Computed values

The (010) surface plane of PdPtTeSe3 in Pc, no. 7 (18.0 Å thick) was studied in DFT (PBEsol), where its mean nearest-neighbour (NN) spacing equals 2.454 Å, its vertical distance between the film's topmost and bottommost nuclei equals 16.00 Å and its shortest interatomic distance equals 2.372 Å.

Within DFT (PBEsol), the (10-10) surface plane of Ni3Ta2Ge in P63/mmc, no. 194 (8.4 Å thick) is found to have a work function of 4.50 eV.

The (110) surface plane of CoFe2 in I4/mmm, no. 139 (5.9 Å thick) was studied in DFT (PBEsol), where its E_surf equals 2.79 J m⁻².

Mn substituting for Sc in ScInTe3 in Cc (1 in 6) was studied in r2SCAN+rVV10, where its cell length a equals 4.272 Å, its b lattice parameter equals 21.59 Å, its c lattice constant equals 7.060 Å, its mean distance between the dopant and its 6 nearest neighbours equals 2.884 Å and its relative change in mean atomic volume equals -1.408 %.

Ni4Pt2Co in R3m, no. 160 was studied in SevenNet-l3i5 (machine-learned potential), where its bulk modulus equals 224 GPa.

The (100) surface plane of VWO4 in Pmn21, no. 31 (4.2 Å thick) was studied in DFT (PBEsol), where its net spin moment equals 0.10 Bohr magnetons per atom.

Within HSE06 hybrid DFT, the (010) surface plane of Ag3GeS4 in Pmn21, no. 31 (13.6 Å thick) is found to have a near-Fermi-level density of states (DOS, window half-width ≈ 0.2 eV) of 0.419 states/eV per atom.

InMg2CaO in P4/mmm, no. 123 was studied in SevenNet-0 (machine-learned potential), where its V/N equals 19.5 A^3/atom.

Within HSE06 hybrid DFT, the (100) surface plane of NiCuO2 in C2/m, no. 12 (4.8 Å thick) (remark: doubtful) is found to have a net spin moment of 0.25 Bohr magnetons per atom.

Within r2SCAN meta-GGA, a (110)-oriented film of PtFeSc2 (thickness ≈ 11 Å, Ru substituted for the outermost Fe) (remark: doubtful) is found to have a near-Fermi-level density of states (DOS, window half-width ≈ 0.2 eV) of 0.690 states/eV per atom.

Within HSE12, the (100) surface plane of Al2CuAsSe2 in I-4m2, no. 119 (3.9 Å thick) is found to have a calculated E_g (direct) of 2.129 eV.

Nb_Zr^× in a sheet of NbZrHfS6 (36-atom supercell) was studied in HSE12s, where its near-Fermi-level density of states (DOS, window half-width ≈ 0.4 eV) equals 0.271 states/eV per atom.

Within HISS, the (110) surface of Ti3Au5 in P4/mmm (7.2 Å film) is found to have a calculated E_g of 0.00 eV.

Se_Te^× (site 1 of 2) in Te3Se4 in C2/m, no. 12 (supercell of 35 atoms, under tellurium-rich conditions) was studied in PET-OMat-S+D3(BJ) (machine-learned potential), where its formation enthalpy equals 0.09 eV.

Within HISS+SOC, V_Be^× (12-fold site) in WBe12 in I4/mmm, no. 139 (52-atom supercell) is found to have a near-Fermi-level density of states (DOS, window half-width ≈ 0.4 eV) of 0.110 states/eV per atom.

V_Sc^× (site 3 of 5) in ordered Sc0.875Al0.125N in P2/m, no. 10 (32-atom supercell) was studied in DFT (PBEsol) (remark: doubtful), where its net spin magnetisation per cell equals 0.311 Bohr magnetons and its maximum site-projected spin moment equals 0.047 Bohr magnetons.

The (100) surface plane of Au8Co in I4/mmm, no. 139 (4.3 Å thick) was studied in DFT (PBEsol) (remark: not the ground state), where its E_surf equals 1.31 J m⁻².

The (110) surface of Sc4AsSe4 in I4/m (18.0 Å film) was studied in r2SCAN meta-GGA, where its mean nearest-neighbour (NN) spacing equals 2.630 Å, its vertical distance between the film's topmost and bottommost nuclei equals 17.80 Å and its shortest interatomic distance equals 2.544 Å.

Within B3LYP, a neutral Te vacancy (site 1 of 5) in Sb6STe8 in Cm (30-atom cell) is found to have a calculated largest gap near E_F of 0.890 eV and a calculated energy of the lowest unoccupied state relative to the highest occupied state of 0.890 eV.

Within DFT (PBEsol), Zn_i^× in Zn2CuSr2Sb3 in P63/mmc, no. 194 (48-atom supercell, elemental reference states) is found to have a formation enthalpy of 1.14 eV.

Within DFT (PBEsol), In_Si in Sc6SiS5 in C2/m, no. 12 (1 out of 4) is found to have a substitution energy of 1.79 eV.

Within r2SCAN meta-GGA, Ni_Cr in cubic spinel Cr2CuO4 (doped with 12.5% nickel) (remark: doubtful) is found to have a near-Fermi-level density of states (DOS, window half-width ≈ 0.4 eV) of 0.443 states/eV per atom, a spin polarization ratio near the Fermi energy of 99.64 %, a net spin magnetisation per cell of 18 Bohr magnetons and a maximum site-projected spin moment of 2.433 Bohr magnetons.

Within HSE06 hybrid DFT, Ge_O in β-cristobalite SiO2 in I-42d, no. 122 (1 out of 16) is found to have a mean distance between the dopant and its 2 nearest neighbours of 2.413 Å and a relative change in mean atomic volume of 3.446 %.

The (110) surface plane of CoIr2Ru in P4/mmm, no. 123 (7.5 Å thick) was studied in r2SCAN meta-GGA (remark: doubtful), where its E_surf equals 3.01 J m⁻².

Within N12-SX, ordered Mg0.2Hg0.8S0.2Te0.8 in I-4m2, no. 119 is found to have a calculated E_g of 0.47 eV.

The (010) surface plane of GaIn2Ba in Amm2, no. 38 (7.6 Å thick) was studied in DFT (PBEsol), where its work function equals 3.54 eV.

The (101) surface plane of ZnIr5Ta4 in P4/mmm, no. 123 (11.4 Å thick) was studied in r2SCAN meta-GGA, where its work function equals 4.31 eV.

The (110) surface plane of Mo4W3Ta4 in C2/m, no. 12 (8.9 Å thick) was studied in HSE06 hybrid DFT, where its calculated E_g equals 0.00 eV.

Within HSE06 hybrid DFT, Ni_Pd in Ag2PdCa3 in P4/mmm, no. 123 (1 out of 4) is found to have a near-Fermi-level density of states (DOS, window half-width ≈ 0.4 eV) of 0.477 states/eV per atom.

Within DFT (PBEsol), the (110) surface of RuFeAl2 in Fm-3m (4.1 Å film) is found to have a work function of 4.57 eV.

FeLa3C3 in Cmcm, no. 63 was studied in PET-OMat-S (machine-learned potential), where its V/N equals 18.5 A^3/atom.

The (10-10) surface plane of CuMgCa in P-62m, no. 189 (19.5 Å thick) was studied in r2SCAN+D3(BJ)-ATM, where its E_surf equals 0.97 J m⁻².